the N dopant at the O site of amorphous In-Ga-O with cation ratio In:Ga = 1:1 (oxygen position formerly bound to gallium (1.83 Å) and indium (2.09, 2.10 Å), electron chemical potential at the CBM, atomic references ½N₂ and ½O₂) was studied in DD-PBE0 (remark: a learned potential made the glass; not checked against measurements, and a related check on crystals missed; a single hole may be bound too weakly; one site in one model), where its defect formation energy, q = 0 equals 4.64 eV.
the gas-phase reaction P(OSiMe3)3 → P(OSiMe3)2 + OSiMe3 was studied in r2SCAN-D4//PBE0-D3(BJ) (remark: not checked against measurements), where its bond dissociation enthalpy, ΔH_298 equals 428.1 kJ/mol.
An O atom (bonded to 2 In and 1 Ga at 1.92 to 2.19 Å) in a-InGaZnO₄ cooled at a rate of 270 × 10¹² K/s (sample 1, generated by quenching, no defect introduced) was studied in r²SCAN (remark: such values missed their lab check; a learned potential made the glass), where its electric quadrupole coupling constant C_Q of the O-17 nucleus equals 2.71 MHz and its quadrupole asymmetry parameter η equals 0.54.
Within PBE0-D3(BJ)//ωB97X-D3(BJ), the gas-phase dissociative electron attachment e⁻ + SnCp(OH) → Sn(OH)⁻ + Cp (remark: not checked against measurements) is found to have a thermochemical threshold at 0 K of 1.76 eV.